Computed values

an O vacancy with added H near the interface of amorphous Al2O3 on β-Ga2O3(-201), 1.1 Å into the amorphous Al2O3 from interface 1; HISS (remark: one site in one model; the passivant doesn't stay bonded at the defect; a nearby site is lower; a lower state of another sort isn't counted; the same calculation in HSE06 missed its lab check); thermodynamic transition level ε(+3/+1) relative to the β-Ga2O3 VBM 3.43 eV